Simulation summary

DFT (r2SCAN) run on Sr₂Pd₂In (C2/c, no. 15), (101) surface plane finished: work function = 3.09 eV
DFT (PBE) run on Zr2Fe (I4/mcm), (110) surface, no spin finished: work function = 3.41 eV
DFT (r2SCAN) run on ZnAl₈As₉ (Imm2, no. 44), (100) surface plane finished: work function = 5.56 eV
DFT (r2SCAN) run on YPaRu₂ (Fm3̄m, no. 225), (110) surface plane finished: work function = 3.38 eV
DFT (r2SCAN) run on tungsten diarsenide (WAs₂) (C2/m, no. 12), (101̄) surface plane finished: work function = 5.09 eV
r2SCAN+rVV10 run on K₂Pd₇Sb₂ (P321, no. 150), (0001) surface plane finished: work function = 2.52 eV
r2SCAN+rVV10 run on Li₂PtGa (F4̄3m, no. 216), (110) surface plane finished: work function = 3.86 eV
r2SCAN+rVV10 run on LaMg₂Pd (Cmcm, no. 63), (112) surface plane finished: work function = 3.55 eV
r2SCAN+rVV10 run on Yb4Sb2O (I4/mmm), (001) surface finished: work function = 2.51 eV
r2SCAN+rVV10 run on Ra₃ScPo₂S₃ (P6₃/mcm, no. 193), (101̄0) surface plane finished: work function = 1.80 eV
DFT (r2SCAN) run on ZrZn2Al (P4/mmm), (111) surface finished: work function = 3.92 eV
DFT (r2SCAN) run on SrCu (Pnma), (001) surface finished: work function = 2.51 eV
DFT (r2SCAN) run on Li₂PdH₂ (I4/mmm, no. 139), (001) surface plane finished: work function = 2.01 eV
r2SCAN+rVV10 run on Cs₂Pt₅GaP₂ (P4/mmm, no. 123), (001) surface plane finished: work function = 2.30 eV
r2SCAN+rVV10 run on V₂BN (Cmcm, no. 63), (010) surface plane finished: work function = 3.55 eV
DFT (r2SCAN) run on ZrGa (I4₁/amd, no. 141), (112) surface plane finished: work function = 4.31 eV
r2SCAN+rVV10 run on SrAuIn (Pnma, no. 62), (101) surface plane finished: work function = 2.63 eV
r2SCAN+rVV10 run on CaPt₃O₄ (Pm3̄n, no. 223), (110) surface plane finished: work function = 4.46 eV
r2SCAN+rVV10 run on CaCuP (P6₃/mmc, no. 194), (101̄2) surface plane finished: work function = 3.23 eV
DFT (r2SCAN) run on ditantalum nitride (Ta₂N) (P3̄1m, no. 162), (101̄0) surface plane finished: work function = 3.42 eV
DFT (PBE) run on NaW₂P₃ (P6₃/mmc, no. 194), (0001) surface plane finished: work function = 2.10 eV
r2SCAN+rVV10 run on B2 YRh (Pm-3m), (211) surface finished: work function = 3.15 eV
DFT (r2SCAN) run on KHf₈Os₆Au₄ (P4/mmm, no. 123), (001) surface plane finished: work function = 0.91 eV
DFT (r2SCAN) run on B20 osmium monosilicide, (110) surface plane finished: work function = 5.35 eV